Calculated properties

- gas-phase reaction MoO2I2 + SiH3N(CH3)2 → MoO2(N(CH3)2)I + SiH3I: PBE0-D3(BJ)//ωB97X-D3(BJ) (remark: not checked against measurements) Δ‡H at 298 K (singlet PES, referenced to separated reactants) 30.4 kJ mol⁻¹
- gas-phase reaction BH2(NiPr2) → BH + HNiPr2: CCSD(T)//PBE0-D3(BJ) (remark: not checked against measurements; the saddle lies below the separated products) Δ‡H at 298 K (one step) 433.3 kJ mol⁻¹
- gas-phase formation of AlH(CH3)Cl and CH4 from AlH(CH3)2 and HCl by protonolysis: PW6B95-D3(BJ)//ωB97X-D3(BJ) (remark: the same calculation in ωB97M-V missed its lab check on activation energies) Δ‡H at 298 K (singlet PES, referenced to separated reactants) -5.7 kJ mol⁻¹
- gas-phase reaction Ag(OEt) → Ag(OH) + C2H4: r2SCAN-D4//ωB97M-V (remark: not checked against measurements; the program warned about an electronic state) Δ‡H at 298 K (one step) 174.8 kJ mol⁻¹
- the gas-phase oxygen transfer Ir(acac) + N2O → IrO(acac) + N2, acac: acetylacetonate: ωB97M-V//ωB97X-D3(BJ) (remark: this method missed its lab check on activation energies; strong spin-orbit coupling is left out) Δ‡H at 298 K (singlet PES, referenced to separated reactants) -59.5 kJ mol⁻¹
- gas-phase reaction Hf(CH3O)(MeCp)2(CH3) + C6H5OH → Hf(OC6H5)(CH3O)(MeCp)2 + CH4, second reactant: a molecular model of a phenolic hydroxyl; surface modeled: an oxidised carbon mask, or a resist: r2SCAN-D4//ωB97X-D3(BJ) (remark: not checked against measurements) Δ‡H at 298 K (singlet PES, referenced to separated reactants) 17.7 kJ mol⁻¹
- gas-phase protolysis Cu(iPr-amd) + CH3OH → Cu(CH3O) + HiPr-amd, HiPr-amd: N,N'-diisopropylacetamidine, iPr-amd: N,N'-diisopropylacetamidinate: ωB97M-V//ωB97X-D3(BJ) (remark: this method missed its lab check on activation energies; the saddle lies below the separated products) Δ‡H at 298 K (singlet PES, referenced to separated reactants) -93.1 kJ mol⁻¹
- gas-phase ligand exchange SiH3N(CH3)2 + SiH3N(CH3)2 → SiH2(N(CH3)2)2 + SiH4: PW6B95-D3(BJ)//ωB97X-D3(BJ) (remark: not checked against measurements) Δ‡H at 298 K (singlet PES, referenced to separated reactants) 64.8 kJ mol⁻¹
- MoO2Cl2 + SiHCl3 → MoO2(SiCl3)Cl + HCl (silylation, gas phase): ωB97M-V//ωB97X-D3(BJ) (remark: not checked against measurements) Δ‡H at 298 K (singlet PES, referenced to separated reactants) 179.7 kJ mol⁻¹
- gas-phase reaction Al(N(CH3)2)2(EtCp) → Al(cyclo[C(CH2CH2)CHCHCHCH])(N(CH3)2) + HN(CH3)2: PBE0-D3(BJ) (remark: the same calculation in ωB97M-V missed its lab check on main-group barriers; a bond opens before this saddle, over an unknown barrier) one-step enthalpy of activation, 298 K 143.5 kJ mol⁻¹, activation entropy ΔS‡ at 298 K, 1 bar, one step -7 J/(mol K)
- the gas-phase reaction W(NEtMe)5 → W(NHMe)(NEtMe)4 + C2H4: r2SCAN-D4//PBE0-D3(BJ) (remark: not checked against measurements) Δ‡H at 298 K (one step) 223.5 kJ mol⁻¹
- gas-phase reaction NiBr2 + SiH4 → NiHBr + SiH3Br: ωB97M(2)//PBE0-D3(BJ) (remark: not checked against measurements; the saddle lies below the separated products; oxidative addition wasn't searched) one-step enthalpic barrier at 298 K, measured from the isolated reactants 61.6 kJ mol⁻¹
- gas-phase reaction SiH3N(C(CH3)(NCH3))(CH3) → SiHN(C(CH3)(NCH3))(CH3) + H2: optB88-vdW//PBE0-D3(BJ) (remark: the same calculation in ωB97M-V missed its lab check on main-group barriers) one-step enthalpy of activation, 298 K 209.8 kJ mol⁻¹
- gas-phase ligand exchange Ru(C2H5)Cp(CO)2 + SiH2Cl2 → RuCpCl(CO)2 + SiH2ClCH2CH3: ωB97M-V//ωB97X-D3(BJ) (remark: not checked against measurements; part of the path wasn't followed, so the barrier may be higher) Δ‡H at 298 K (singlet PES, referenced to separated reactants) 122.3 kJ mol⁻¹
- the gas-phase reaction Al(CH3CH(CH2)CH3)2(acac) → Al(CH3CH(CH2)CH3)(acac)(CH3) + CH3CHCH2, acac: acetylacetonate: rev-vdW-DF2//PBE0-D3(BJ) (remark: the same calculation in ωB97M-V missed its lab check on main-group barriers) one-step enthalpy of activation, 298 K 217.0 kJ mol⁻¹
- gas-phase reaction Si(CH3)3(OCH(CH2N(CH3)2)(CH3)) → CH3CHCHN(CH3)CH3 + Si(CH3)3(OH): ωB97M-V//PBE0-D3(BJ) (remark: this method missed its lab check on main-group barriers) one-step enthalpy of activation, 298 K 262.3 kJ mol⁻¹